DFT results

LaCe2Sn3Bi6 (space group C2/m) by HSE (remark: doubtful: it includes the strain energy of another functional's geometry) -> excess enthalpy over a mechanical mixture of P4/mmm LaSnBi2 and P4/mmm CeSnBi2 4.103 meV per atom